Compound	System	Method	Remark	Ground-state q_Bader(O) [e]	Bader charge on core-ionised O, counting the hole's positive charge [e]	Adsorbate's uptake of Bader electrons in response to core ionisation (overstates the charge transfer)
hydroxylated m-HfO2(001) at a bridging OH coverage of 7.6 nm⁻²	O atom (bonded to H and C; accepting an H bond from O, donating an H bond to O) of intact adsorbed hexafluoroacetylacetone (enol), adsorbate coverage of 0.95 per nm²	r2SCAN on r2SCAN+rVV10 geometries	at best metastable, as a reacted form is lower	-1.22	-0.77	0.22